We ran r2SCAN+D3(BJ) on VZrPtS6 in P3m1 and found that its atomic volume is 20 Å^3/atom. When Ga3AlP2As2 in Fmm2 (+5.4% shear strain between [010] and [001]) is calculated with r2SCAN meta-GGA, the static k value is 12. When SnGe5N8 in F-43m ((001) in-plane biaxial strain of +0.8%) is calculated with DFT-LDA, the theoretical direct band gap is 2.106 eV. We ran HISS on LaHfCu2 in P4/mmm and found that its atomic volume is 21 Å^3/atom. We ran HSE06 hybrid DFT on ScSbTi4O11 in Cm and found that its atomic volume is 12 Å^3/atom. When Ti4CuZn in P4/mmm is calculated with OFR2, the atomic volume is 15 Å^3/atom. We ran SG4 on Pt2NiGe in Fmmm and found that its atomic volume is 14 Å^3/atom. We ran DFT (PBEsol) on ZnMn4S2Te3 in R3m and found that its formation energy is -0.1 eV/atom. When Cu2CrS4 in P-42m is calculated with DFT-LDA, the atomic volume is 19 Å^3/atom. When Li3InAl2S6 in I-4 is calculated with r2SCAN meta-GGA, the hole effective mass (harmonic mean over directions) is 0.835 m_e. When CaPtAl in P-62m is calculated with DFT (PBEsol), the lowest optical-branch frequency at the BZ center (negative for an imaginary mode) is 76.73 cm^-1, the phonon-limited basal-plane resistivity at 300 K is 21.51 μΩ cm, the c-axis electron-phonon resistivity at 300 K is 29.53 μΩ cm, the e-ph coupling constant is 0.300 and the electronic MFP λe (T = 300 K) is 9.007 nm. When MgMoN2 in P63/mmc is calculated with DFT (PBEsol) (remark: without LO-TO splitting), the maximum zone-center phonon frequency (no LO-TO splitting) is 781 cm^-1. We ran r2SCAN meta-GGA on MoSi2-type Zr2Pd in I4/mmm (+4.5% shear strain between [110] and [001]) and found that its lowest optical-branch frequency at the BZ center (negative for an imaginary mode) is 104.6 cm^-1. When Li2MgSnSe4 in I-4 is calculated with DFT (PBEsol), the lowest optical-branch frequency at the BZ center (negative for an imaginary mode) is 60.35 cm^-1, the mean clamped-ion dielectric constant is 5.541, the directionally averaged long-wavelength refractive index is 2.354 and the birefringence Δn (ne − no) is 0.084. We ran optPBE-vdW on Ta2NbWCu2 in Cmmm (at the lattice parameters of Ta2NbWRu2) and found that its theoretical band gap is 0.0 eV. When RhGeO4 in Cmmm (+2% strain applied along the [010] axis) is calculated with TPSS, the electronic density of states near the Fermi level (within about 0.2 eV) is 0.504 states/eV per atom. When Cs2HgSiSe4 in I-42m is calculated with r2SCAN meta-GGA, the formation energy is -0.9 eV/atom. We ran PET-OMAD-S (machine-learned potential) on Ir7Ru in P-6m2 and found that its isotropic shear modulus μ (Hill approximation) is 183.7 GPa, its Hill Young's modulus EH is 470.9 GPa, its highest Γ-point phonon frequency of the simulation cell is 217.1 cm^-1, its mixing energy relative to Ru and Ir in the P63/mmc structure is -22.74 meV atom⁻¹, its VRH Poisson's ratio is 0.282 and its longitudinal sound velocity vl (polycrystalline) is 5.300 km s⁻¹. We ran HSE06 hybrid DFT on Zr8CN in Fm-3m and found that its atomic volume is 19 Å^3/atom. When Cu3Au-type MnNi3 (+2% [110] uniaxial strain, lateral dimensions fixed) is calculated with TPSS, the theoretical band gap is 0.0 eV. In experiments on unstrained MnNi3 (ordered fcc, Pm-3m), the band gap is 0 eV (metallic, no gap). We ran MACE-MPA-0 (machine-learned potential) on GaAlB2P4 in Pm ((100) in-plane biaxial strain of -0.8%) and found that its atomic volume is 16 Å^3/atom. We ran r2SCAN meta-GGA on Cd2Sc3InO8 in R-3m (-3.6% biaxial strain in the (0001) plane) (remark: without LO-TO splitting) and found that its maximum zone-center phonon frequency (no LO-TO splitting) is 663 cm^-1. We ran HSE06 hybrid DFT on NbHf2SiC4 in P3m1 and found that its theoretical band gap is 0.0 eV. We ran HSE06+D3 on SrOBr in C2/m (at the lattice parameters of CaOBr) and found that its theoretical band gap is 5.0 eV. We ran DD-r2SCANH on AgTlI2 in I4/mcm (1 GPa) and found that its theoretical band gap is 2.6 eV. When ScZrW4 in F-43m is calculated with HSE06 hybrid DFT, the VRH Poisson's ratio is 0.329, the longitudinal sound velocity vl (polycrystalline) is 4.963 km s⁻¹, the aggregate shear-wave velocity VS is 2.507 km s⁻¹ and the Debye temperature (elastic) is 317.6 K. When Tl2HgSiSe4 in I-42m is calculated with DFT (PBEsol), the theoretical direct band gap is 0.639 eV. When Ti5WCu2 in I4/mmm is calculated with DFT (PBEsol), the formation energy is 0.0 eV/atom. When TiPTe in Immm (at the lattice parameters of TiPSe) is calculated with DFT (PBEsol), the electronic density of states near the Fermi level (within about 0.2 eV) is 0.099 states/eV per atom. When BaPdInZn2 in I4mm is calculated with r2SCAN meta-GGA, the formation energy is -0.4 eV/atom. We ran DD-r2SCANH on Ba3SrTa2Se9 in P-3m1 and found that its theoretical direct band gap is 1.060 eV. We ran r2SCAN meta-GGA on WMn2 in Fd-3m and found that its lowest optical-branch frequency at the BZ center (negative for an imaginary mode) is 108.7 cm^-1.